gas-phase reaction Al(CH3CH(CH2)CH3)2(CH2CHCH2) → Al(CH3CH(CH2)CH3)(CH2CHCH2)(CH3) + CH3CHCH2 / RPBE//PBE0-D3(BJ) (remark: not checked against measurements) / reaction enthalpy at 298 K: 29.8 kJ mol⁻¹
gas-phase reaction PtO → Pt + O / ωB97M(2)//PBE0-D3(BJ) (remark: not checked against measurements; spin-orbit coupling is treated only roughly; a ground state's spin is unsure) / reaction enthalpy at 298 K: 359.7 kJ mol⁻¹
the gas-phase reaction CH3NH2 → CH2NH2 + H / ωB97M-V//PBE0-D3(BJ) (remark: not checked against measurements) / reaction enthalpy at 298 K: 383.6 kJ mol⁻¹
gas-phase reaction TeH(NHMe) → Te + MeNH2 / ωB97M-V//PBE0-D3(BJ) (remark: not checked against measurements; spin-orbit coupling is treated only roughly) / reaction enthalpy at 298 K: 45.5 kJ mol⁻¹ / Gibbs free energy of reaction at 298 K and 1 bar: 11 kJ mol⁻¹ / Gibbs free energy of reaction at 500 K and 1 bar: -12 kJ mol⁻¹ / Gibbs free energy of reaction at 700 K and 1 bar: -34 kJ mol⁻¹
the gas-phase reaction Cu(hfac)(vtms) + HF → CuF(vtms) + Hhfac, hfac: hexafluoroacetylacetonato, vtms: vinyltrimethylsilane / PBE0-D3(BJ) (remark: not checked against measurements) / reaction enthalpy at 298 K: 89.1 kJ mol⁻¹ / ΔrS(298 K, 1 bar): 58 J/(mol K)
gas-phase reaction Al(EtCp)Cl2 → AlCl2 + EtCp / CCSD(T)//PBE0-D3(BJ) (remark: not checked against measurements) / reaction enthalpy at 298 K: 334.0 kJ mol⁻¹
gas-phase reaction CHICO → CHCO + I / RPBE//PBE0-D3(BJ) / reaction enthalpy at 298 K: 200.5 kJ mol⁻¹
gas-phase reaction Hf(CH3O)(MeCp)2(CH3) + Si(NH2)4 → Hf(NHSi(NH2)3)(MeCp)2(CH3) + CH3OH, second reactant: a molecular model of an amino group; surface modeled: silicon nitride / r2SCAN-D4//ωB97X-D3(BJ) (remark: not checked against measurements) / enthalpy of reaction at 298 K: 61.7 kJ mol⁻¹
gas-phase reaction Si(OMe)4 + NH3 → Si(NH2)(OMe)3 + MeOH / PBE0-D3(BJ) (remark: not checked against measurements) / reaction enthalpy at 298 K: 45.3 kJ mol⁻¹ / ΔrS(298 K, 1 bar): 30 J/(mol K)
vapor-phase ligand metathesis of MoO<sub>2</sub>Br<sub>2</sub> with Al(C<sub>2</sub>H<sub>5</sub>)<sub>3</sub> giving MoO<sub>2</sub>(C<sub>2</sub>H<sub>5</sub>)Br and Al(C<sub>2</sub>H<sub>5</sub>)<sub>2</sub>Br / PW6B95-D3(BJ)//ωB97X-D3(BJ) (remark: not checked against measurements) / enthalpy of reaction at 298 K: -59.8 kJ mol⁻¹
gas-phase reaction AlH2(CH3CH(CH3)O) → AlH2 + CH3CH(CH3)O / ωB97M(2)//PBE0-D3(BJ) (remark: not checked against measurements) / reaction enthalpy at 298 K: 492.7 kJ mol⁻¹
gas-phase reaction Rh(CH2CHCH2)3 → Rh(CH2CHCH2)2 + CH2CHCH2 / PBE0-D3(BJ) (remark: not checked against measurements) / reaction enthalpy at 298 K: 203.0 kJ mol⁻¹ / entropy change of the reaction at 298 K and 1 bar: 195 J/(mol K)